Relaxed structures from a DFT study of the reaction O-H* + Ge2H6 → O-GeH3* + GeH4 (first ligand exchange; GeH3 = germyl) on hydroxylated α-Al2O3(0001), with 15.3 bridging OH per nm²

They can include metastable forms, forms that only their symmetry keeps from distorting, and reference structures, such as a clean host or a free molecule. Many lattices were held, and may come from another functional. Learned potentials proposed many of the starting structures, and made any amorphous part.

A slab (49 Al, 1 Ge, 23 H and 84 O atoms), relaxed in r2SCAN+rVV10 with the first 35 atoms held:
157
Lattice="12.5758 0 0 -6.2879 10.891 0 0 0 25" pbc="T T F"
Al 0.001 0 6
Al 8.085 1.556 6
Al 3.594 3.112 6
Al -0.897 4.668 6
Al 7.187 6.224 6
Al 2.696 7.78 6
Al -1.796 9.335 6
O 11.002 0.59 6.137
O 1.299 1.069 6.137
O 3.871 1.453 6.137
O 6.511 2.146 6.137
O 9.383 2.625 6.137
O -0.621 3.009 6.137
O 2.019 3.702 6.137
O 4.892 4.181 6.137
O 7.464 4.565 6.137
O -2.472 5.258 6.137
O 0.401 5.737 6.137
O 2.972 6.121 6.137
O 5.612 6.814 6.137
O -4.091 7.293 6.137
O -1.519 7.677 6.137
O 1.121 8.369 6.137
O 3.994 8.848 6.137
O 6.565 9.233 6.137
O -3.37 9.925 6.137
O -0.498 10.404 6.137
O 2.074 10.789 6.137
Al 5.391 1.038 7.002
Al 0.899 2.594 7.002
Al 8.984 4.149 7.002
Al 4.492 5.705 7.002
Al 0.001 7.261 7.002
Al -4.49 8.817 7.002
Al 3.594 10.373 7.002
Al 2.696 0.519 7.278
Al 10.78 2.075 7.278
Al 6.289 3.631 7.278
Al 1.797 5.187 7.28
Al -2.694 6.742 7.279
Al 5.39 8.298 7.278
Al 0.899 9.854 7.278
O 4.276 0.067 8.278
O 6.788 0.56 8.276
O 9.599 0.932 8.276
O -0.216 1.624 8.278
O 2.296 2.117 8.278
O 5.107 2.489 8.276
O 7.869 3.178 8.278
O 10.381 3.67 8.277
O 0.615 4.044 8.28
O 3.376 4.734 8.28
O 5.888 5.226 8.276
O 8.7 5.599 8.277
O -1.111 6.289 8.282
O 1.397 6.78 8.278
O 4.208 7.155 8.277
O 6.971 7.846 8.279
O -3.093 8.338 8.276
O -0.283 8.711 8.275
O 2.48 9.402 8.276
O 4.992 9.895 8.275
O -4.774 10.267 8.276
Al 0.001 0 9.146
Al 8.086 1.555 9.149
Al 3.595 3.111 9.148
Al 7.187 6.221 9.149
Al 2.695 7.778 9.147
Al -1.793 9.333 9.148
Al -0.898 4.665 9.153
Al 5.389 1.038 9.605
Al 0.896 2.598 9.608
Al 8.981 4.15 9.607
Al 4.486 5.707 9.608
Al 0 7.26 9.61
Al -4.493 8.816 9.605
Al 3.59 10.374 9.605
O 8.36 0.123 10.458
O 11.186 0.476 10.461
O 1.11 0.963 10.457
O 3.868 1.68 10.454
O 6.694 2.034 10.463
O 9.195 2.517 10.459
O -0.622 3.231 10.465
O 2.197 3.595 10.476
O 4.703 4.076 10.463
O 7.462 4.788 10.459
O -2.285 5.146 10.461
O 0.215 5.624 10.475
O 2.97 6.346 10.46
O 5.798 6.7 10.463
O 8.298 7.186 10.461
O -1.519 7.901 10.46
O 1.308 8.266 10.452
O 3.81 8.744 10.459
O 6.563 9.455 10.457
O -3.186 9.812 10.46
O -0.686 10.3 10.46
Al 2.696 0.516 11.371
Al 10.78 2.072 11.382
Al 6.29 3.629 11.383
Al 1.795 5.194 11.408
Al -2.694 6.74 11.38
Al 5.393 8.294 11.382
Al 0.899 9.853 11.381
Al 12.552 0.012 11.711
Al 8.064 1.576 11.716
Al 3.574 3.135 11.71
Al -0.915 4.685 11.723
Al 7.164 6.242 11.717
Al 2.681 7.809 11.708
Al -1.82 9.357 11.715
O 6.939 0.444 12.603
H 4.819 0.605 12.639
O 9.607 1.098 12.561
O -0.418 1.539 12.616
O 2.442 1.998 12.586
H 0.357 2.126 12.587
O 5.11 2.656 12.562
O 7.662 3.097 12.621
O 10.514 3.555 12.581
H 8.417 3.713 12.635
O 0.609 4.255 12.641
O 3.162 4.649 12.633
O 6.041 5.107 12.606
O 8.705 5.769 12.562
O -1.327 6.212 12.622
O 1.536 6.697 12.562
H -0.571 6.827 12.632
O 4.216 7.321 12.559
O 6.764 7.765 12.621
O -2.944 8.223 12.602
H 7.521 8.377 12.64
O -0.28 8.885 12.563
O 2.274 9.325 12.618
O 5.143 9.775 12.604
H 3.024 9.946 12.64
O -4.767 10.435 12.555
O -2.224 10.881 12.618
H 3.907 5.277 12.673
H 7.334 0.158 13.431
H 2.835 1.703 13.412
H 6.447 4.819 13.429
H -2.542 7.934 13.427
H 5.544 9.486 13.429
H 9.78 1.345 13.47
H 5.274 2.919 13.469
H -1.746 3.316 13.457
H 8.871 6.037 13.467
H 1.806 6.475 13.456
H 4.378 7.579 13.467
H -0.117 9.154 13.468
H -4.597 10.686 13.464
Ge 0.793 4.199 14.4
H 1.725 3.078 14.835
H -0.608 3.943 14.98
H 1.293 5.533 14.969

A slab (49 Al, 1 Ge, 23 H and 84 O atoms), relaxed in r2SCAN+rVV10 with the first 35 atoms held:
157
Lattice="12.5758 0 0 -6.2879 10.891 0 0 0 25" pbc="T T F"
Al 0.001 0 6
Al 8.085 1.556 6
Al 3.594 3.112 6
Al -0.897 4.668 6
Al 7.187 6.224 6
Al 2.696 7.78 6
Al -1.796 9.335 6
O 11.002 0.59 6.137
O 1.299 1.069 6.137
O 3.871 1.453 6.137
O 6.511 2.146 6.137
O 9.383 2.625 6.137
O -0.621 3.009 6.137
O 2.019 3.702 6.137
O 4.892 4.181 6.137
O 7.464 4.565 6.137
O -2.472 5.258 6.137
O 0.401 5.737 6.137
O 2.972 6.121 6.137
O 5.612 6.814 6.137
O -4.091 7.293 6.137
O -1.519 7.677 6.137
O 1.121 8.369 6.137
O 3.994 8.848 6.137
O 6.565 9.233 6.137
O -3.37 9.925 6.137
O -0.498 10.404 6.137
O 2.074 10.788 6.137
Al 5.39 1.038 7.002
Al 0.899 2.594 7.002
Al 8.984 4.149 7.002
Al 4.492 5.705 7.002
Al 0.001 7.261 7.002
Al -4.49 8.817 7.002
Al 3.594 10.373 7.002
Al 2.695 0.518 7.279
Al 10.781 2.074 7.279
Al 6.289 3.631 7.277
Al 1.798 5.187 7.28
Al -2.694 6.743 7.278
Al 5.389 8.299 7.28
Al 0.9 9.854 7.277
O 4.277 0.068 8.278
O 6.788 0.56 8.275
O 9.6 0.933 8.276
O -0.214 1.623 8.28
O 2.296 2.118 8.282
O 5.108 2.489 8.277
O 7.87 3.178 8.277
O 10.382 3.671 8.276
O 0.619 4.043 8.281
O 3.376 4.731 8.282
O 5.886 5.224 8.277
O 8.699 5.599 8.274
O -1.113 6.29 8.278
O 1.399 6.781 8.276
O 4.205 7.151 8.28
O 6.97 7.846 8.277
O -3.092 8.339 8.274
O -0.282 8.711 8.274
O 2.479 9.403 8.275
O 4.992 9.895 8.275
O -4.773 10.268 8.277
Al 8.088 1.554 9.148
Al 3.598 3.109 9.148
Al -0.894 4.667 9.145
Al 7.184 6.223 9.144
Al -1.793 9.333 9.145
Al 0.001 -0.001 9.155
Al 2.694 7.781 9.153
Al 5.393 1.038 9.606
Al 0.897 2.594 9.612
Al 8.98 4.15 9.602
Al 4.483 5.706 9.612
Al 0.005 7.26 9.605
Al -4.496 8.82 9.604
Al 3.593 10.372 9.608
O 8.307 7.188 10.449
O 8.361 0.124 10.457
O 11.188 0.479 10.464
O 1.111 0.965 10.466
O 3.867 1.675 10.455
O 6.699 2.038 10.46
O 9.197 2.522 10.461
O -0.623 3.232 10.463
O 2.202 3.593 10.493
O 4.699 4.072 10.471
O 7.465 4.793 10.455
O -2.29 5.147 10.457
O 0.21 5.627 10.462
O 2.959 6.324 10.47
O 5.799 6.7 10.462
O -1.514 7.901 10.457
O 1.312 8.257 10.453
O 3.806 8.739 10.451
O 6.564 9.46 10.457
O -3.182 9.811 10.459
O -0.679 10.299 10.461
Al 2.693 0.511 11.376
Al 10.779 2.068 11.383
Al 6.295 3.645 11.378
Al 1.782 5.182 11.408
Al -2.69 6.745 11.375
Al 5.391 8.302 11.401
Al 0.913 9.844 11.377
Al 12.551 0.011 11.731
Al 8.062 1.58 11.714
Al 3.583 3.115 11.712
Al -0.938 4.685 11.704
Al 7.187 6.26 11.704
Al 2.707 7.788 11.719
Al -1.812 9.353 11.709
O 5.134 2.664 12.544
O 6.945 0.442 12.613
H 4.842 0.583 12.615
O 9.6 1.105 12.562
O -0.428 1.539 12.628
O 2.464 1.982 12.613
O 7.654 3.104 12.622
O 10.521 3.554 12.601
O 0.585 4.229 12.599
O 6.042 5.144 12.588
O 8.716 5.768 12.557
O -1.32 6.214 12.615
H 4.488 6.439 12.623
O 1.533 6.68 12.569
H -0.572 6.838 12.606
O 4.236 7.374 12.596
O 6.79 7.777 12.6
O -2.935 8.223 12.598
H 7.535 8.402 12.623
O -0.274 8.882 12.567
O 2.277 9.312 12.61
O 5.119 9.778 12.583
H 3.045 9.911 12.646
O -4.762 10.432 12.556
O -2.211 10.874 12.619
H 0.326 2.153 12.66
H 8.413 3.715 12.654
O 3.176 4.623 12.654
H 7.378 0.14 13.418
H 2.875 1.645 13.415
H -1.649 3.267 13.424
H 6.409 4.874 13.434
H -2.537 7.935 13.424
H 5.369 9.409 13.434
H 9.777 1.353 13.469
H 5.434 2.676 13.452
H 0.628 4.599 13.484
H 8.87 6.049 13.459
H 1.683 6.607 13.512
H -0.129 9.191 13.462
H -4.602 10.655 13.473
Ge 3.299 4.66 14.41
H 4.43 5.582 14.846
H 3.515 3.244 14.953
H 1.969 5.193 14.981
